Computed values

Task: estimate the HSE06@PBE result for the (110) facet of InGa₂P₃ [Cmc2₁, no. 36] (11.6 Å film).
Answer: EA 3.55 eV

Q: What does PBEsol give for the (11-20) surface of Ti2Co3Al3 [R3m] (5.5 Å film)?
A: The average nearest-neighbor distance is 2.440 Å, the vertical distance between the film's topmost and bottommost nuclei is 4.397 Å and the closest atom–atom distance is 2.231 Å.